First-principles data

crystal  system  functional  remark  result
C on O's site with added H near the interface of amorphous Al2O3 on β-Ga2O3(-201)  depth 0.8 Å in β-Ga2O3 (from interface 1)  HSE  one site in one model; a metastable level; the passivant doesn't stay bonded at the defect; the defect moves or rebonds away from this site; an unsure charge correction; this method missed its lab check  defect transition energy (+7/+6) measured upward from the top of the β-Ga2O3 valence band 3.82 eV
interstitial H near the interface of non-crystalline SiO2 on β-Ga2O3(-201)  1.5 Å from interface 2 in a-SiO2, bonded to 1 O for q = +1 and to 1 Ga for q = -1  TASK  one site in one model; a metastable level in HSE06; the H stays a proton, with its electrons on the stack's own atoms; the same calculation in HSE06 missed its lab check  defect transition energy (+1/0) measured upward from the top of the β-Ga2O3 valence band 3.86 eV; defect transition energy (0/-1) measured upward from the top of the β-Ga2O3 valence band 1.93 eV